Computed values

Task: estimate the MACE-MPA-0 (machine-learned potential) result for the neutral V_Ge defect (next to 2 Ge and 2 Si) in SiGe (P-1, No. 2) (silicon-rich, 32 atoms/cell).
Answer: formation energy 2.4 eV

In the lab, bulk FeNb2O6 (columbite, Pbcn) shows a band gap of 2.08 eV (Fe2+ to Nb5+ charge transfer).
Q: What does PBEsol give for a (001)-oriented FeNb2O6 surface (C2/m, No. 12) (17.9 Å thick film)?
A: The theoretical band gap is 0.0 eV.